DFT results

HISS predicts that interstitial-type O defect near the boundary of non-crystalline HfO2 on non-crystalline InGaZnO4 (interface 1, 0.7 Å into a-InGaZnO4, charge +1: bonded to 1 In + 1 O, charge -2: bonded to 1 Ga + 1 In + 1 Zn) (remark: one site in one model; the defect moves or rebonds away from this site; its depth differs with its charge; the same calculation in HSE06 missed its lab check) has an effective U for charge state 0 of 1.34 eV.

r²SCAN predicts that interstitial O near the interface of amorphous SiO2 on amorphous InGaZnO4 (model 2) (1.9 Å into the amorphous SiO2 from interface 2, bonded to 1 O at charge +1, bonded to 1 In + 1 Si at charge -2) (remark: one site in one model; includes a wider rearrangement of the stack; the defect moves or rebonds away from this site; not converged with the cell's size; the same calculation in HSE06 missed its lab check) has an effective U for charge state 0 of 0.68 eV and an effective U for charge state -1 of -0.74 eV.

TASK gives P on Si's site near the interface of SiO2 on Si0.75Ge0.25(001) strained to Si (a-SiO2 side, 1.1 Å from interface 1, site with 4 O nearest neighbors) (remark: one site in one model; the same calculation in HSE06 missed its lab check) an effective U for charge state 0 of -1.73 eV.

HISS predicts that self-trapped holes (a peroxide at charge +2) in amorphous In-Zn oxide (In:Zn = 5:1) (on atoms within a few Å of an O site at the top of the valence band, originally bonded to In at 2.16 Å, In at 2.16 Å, In at 2.25 Å, In at 2.49 Å) (remark: a learned potential made the glass; not checked against measurements, and a related check on crystals missed; a single hole may be bound too weakly; one site in one model) has a correlation energy U of -0.49 eV.

r²SCAN predicts that interstitial O near the interface of amorphous Hf0.5Zr0.5O2 on amorphous SiO2 (5.8 Å into the amorphous Hf0.5Zr0.5O2 from interface 2, bonded to 2 O at charge +2, bonded to 1 Hf + 2 Zr at charge -2) (remark: one site in one model; the defect moves or rebonds away from this site; not converged with the cell's size; its depth differs with its charge; the same calculation in HSE06 missed its lab check) has an effective U for charge state -1 of -0.87 eV.

HISS predicts that an O vacancy near the interface of GeO2 on Ge(110) (4.4 Å into the amorphous GeO2 from interface 1, at a site bonded to 2 Ge) (remark: one site in one model; the same calculation in HSE06 missed its lab check) has an effective U for charge state +1 of -1.20 eV.

r²SCAN gives Al_In defect near the interface between amorphous Al2O3 and the amorphous In3GaZn2O8 beneath it (a-Al2O3 side, 0.1 Å from interface 1, site with 5 O nearest neighbors) (remark: one site in one model; involves a charge at which the stack's own anions bond to each other; the same calculation in HSE06 missed its lab check) an effective U for charge state +1 of -0.07 eV.

r²SCAN predicts that In on Hf's site near the interface of amorphous HfO2 on amorphous InGa3Zn2O8 (0.6 Å into the amorphous HfO2 from interface 2, at a site bonded to 6 O) (remark: one site in one model; includes a wider rearrangement of the stack; involves a charge at which the stack's own anions bond to each other; not converged with the cell's size; the same calculation in HSE06 missed its lab check) has an effective U for charge state 0 of -0.74 eV.

r²SCAN predicts that O_i close to the Si(110)–SiO2 boundary (4.8 Å inside a-SiO2 from interface 1, Si coordination number 2 (q = 0) and 2 (q = -2)) (remark: one site in one model; the defect moves or rebonds away from this site; not converged with the cell's size; its depth differs with its charge; the same calculation in HSE06 missed its lab check) has an effective U for charge state -1 of -1.25 eV.

HSE06 gives a Ga vacancy near the interface of Al2SiO5 on GaN(0001) (6.1 Å into the GaN from interface 1, the Ga face, (0001), of GaN against Al2SiO5, at a site bonded to 4 N) (remark: one site in one model; the defect moves or rebonds away from this site; not converged with the cell's size; a broken-symmetry spin state; this method missed its lab check) an effective U for charge state +2 of -0.09 eV.

r²SCAN gives In_P near the Al2O3/In-terminated InP(001) interface (4.7 Å into the InP from interface 2, the lower cation-terminated (001) face of InP against Al2O3, at a site bonded to 4 In) (remark: one site in one model; the same calculation in HSE06 missed its lab check) an effective U for charge state +1 of 0.12 eV, an effective U for charge state 0 of 0.44 eV and an effective U for charge state -1 of 0.44 eV.

HSE06 gives a vacant Si site near the boundary between HfO2 and a Si(001) substrate (0.3 Å into the Si from interface 2, the lower (001) face of Si against HfO2, at a site bonded to 2 O + 2 Si) (remark: one site in one model; includes a wider rearrangement of the stack; not converged with the cell's size; this method missed its lab check) an effective U for charge state -1 of 0.00 eV and an effective U for charge state -2 of 0.82 eV.